Calculated properties

r2SCAN+U gives LiCrGe2O6 in C2/c an elastic shear modulus of 58.5 GPa, a Young's modulus E of 151 GPa, a Poisson's ratio of 0.29, a crystallographic density Dx of 4.47 g/cm3, a modulus of hydrostatic compression of 116 GPa and an elastic anisotropy index Aᵁ of 0.57.
r2SCAN+rVV10 gives triclinic C30H20Cl2 in P-1, triclinic a hole mass mh at 22 degrees from [10−1] of 1.9 m0 and a hole mass mh at 7 degrees from [01−1] of 4.6 m0.
r2SCAN predicts that Nb2MoIn in P4/mmm has an imaginary part of the interband dielectric function at 3 eV of 22 and an imaginary part of the interband dielectric function at 5 eV of 14.
r2SCAN+U gives triclinic CrNpO4(OH)2 in P-1, triclinic a volume per atom of 10.5 Å^3/atom.
r2SCAN predicts that NbFe3B2 in Cmmm has a Nb-4d N(EF) per eV per Nb atom of 0.78, a Fe-3d N(EF) per eV per Fe atom of 0.89 and a B-2p N(EF) per eV per B atom of 0.10.
HSE06 predicts that triclinic C12H24Cl2CuN4O18Sr2 in P-1, triclinic has a highest Cu on-site moment magnitude within atom-centered spheres of 0.75 μ_B.
r2SCAN+rVV10 gives orthorhombic La5C2Br9 in Pnma, orthorhombic an electron DOS mass mde of 9.3 m0, a CB effective density of states at 300 K of 7.1e+20 cm⁻³, a gap to the next-higher conduction band of 0.00 eV, an effective mass (holes) of 2.6 m0, a hole density-of-states effective mass of 3.1 m0 and a valence-band effective DOS at 300 K of 1.4e+20 cm⁻³.
r2SCAN gives orthorhombic SrPtAgAl5 in Imm2, orthorhombic a volume per atom of 19.3 Å^3/atom.
r2SCAN shifted to the HSE06 gap predicts that Rb2RhU3O12 in R-3m has a theoretical offset of the absorption onset above the band gap of 0.00 eV, a lowest photon energy with direct absorption coefficient α_dir ≥ 10 μm⁻¹ of 1.60 eV, a 589 nm absorption coefficient due to k-conserving transitions of 0.54 per μm and a theoretical maximum power conversion efficiency of a 0.5 μm thick solar cell from direct absorption of 28.3 %.
r2SCAN+U gives rhombohedral Pu7SbBr12 in R-3, rhombohedral a μ0M of 0.62 T and a spin polarization of the density of states at the Fermi level of 100 %.
r2SCAN predicts that tetragonal TaNbSn4 in I4/mcm, tetragonal has an average Bader charge of Ta of 0.63 e, an average Bader charge of Nb of 0.62 e and an average Bader charge of Sn of -0.31 e.
r2SCAN gives trigonal Cs2Sc2Sb2O7 in P-3m1, trigonal a number of 5p electrons per antimony atom in filled states of 1.6, a band center ε_5p − E_VBM of occupied Sb states of -2.67 eV, a number of 2p electrons per oxygen atom in filled states of 5.0 and a band center ε_2p − E_VBM of occupied O states of -1.85 eV.